Calculated properties

PBE gives CuAu-ordered Ga2SbAs (space group P-4m2) (1 + 1 superlattice) (remark: doubtful: the k-mesh, or the interpolation on it, may be too coarse) a Hill shear modulus of 30.76 GPa, an aggregate Young's modulus Y (VRH) of 76.92 GPa, a Voigt-Reuss-Hill Poisson ratio ν_VRH of 0.250, a Vickers hardness (empirical model) of 4.645 GPa, a polycrystalline longitudinal sound velocity of 4.212 km/s and a polycrystalline transverse sound velocity of 2.431 km/s. r2SCAN gives hexagonal LaCl3 (space group P63/m) a density of 3.792 g/cc, a mean NN distance of 2.954 Å, a lattice parameter along the a axis of 7.531 Å, a c lattice constant of 4.374 Å and an avg. distance from Cl to its 3 NNs of 2.959 Å. In experiments on LaCl3 (P63/m), the density is 3.848 g/cm³ (hexagonal, 298 K, X-ray density) and a = 7.48, c = 4.38 Å (Y(OH)3 type). PBE+D3(BJ) gives a sheet of WSSe (2L, θ = 180°, S atop Se) (remark: doubtful) an IP of 4.37 eV. MS2 predicts that In2AgNaSe4 (space group I-4) (m/n superlattice, m = 1, n = 1) (remark: doubtful: it includes the strain energy of another functional's geometry) has an enthalpy of formation of -0.61 eV atom⁻¹. LDA predicts that In3Mg3Ge2 (space group Pm) has a calculated energy gap of 0.00 eV. PET-OMat-S (machine-learned potential) predicts that CaSrN (space group P2/c) (m/n superlattice, m = 2, n = 2) has an enthalpy of formation of -0.68 eV atom⁻¹. WC predicts that ordered MnAs0.5P0.5 (space group P2_1/c) (m/n superlattice, m = 2, n = 2) (remark: doubtful: it includes the strain energy of another functional's geometry) has an enthalpy of formation of -0.50 eV atom⁻¹. PBE predicts that a sheet of VTe2 (bilayer, 0° twist, Te at the hollow site) has a largest atomic spin magnetic moment of 0.936 Bohr magnetons. LDA predicts that a sheet of HfSe2 (bilayer, 180° twist, Se on top of Se) has an IP of 6.44 eV. LDA predicts that Ni2Mn2SeSTe2 (space group P3m1) (m/n superlattice, m = 1, n = 1) has a magnetic moment of 0.81 μB per atom. PBEsol predicts that Mo2VTiN4 (space group P-6m2) (m/n superlattice, m = 1, n = 1) has a density of 7.653 g/cc, a mean NN distance of 2.109 Å, a lattice parameter along the a axis of 2.818 Å, a c lattice constant of 10.94 Å, an avg. distance from Ti to its 6 NNs of 2.154 Å and an avg. distance from V to its 6 NNs of 2.079 Å. optB88-vdW predicts that a sheet of GaS (bilayer, parallel stacking, S over S) has an IP of 6.04 eV.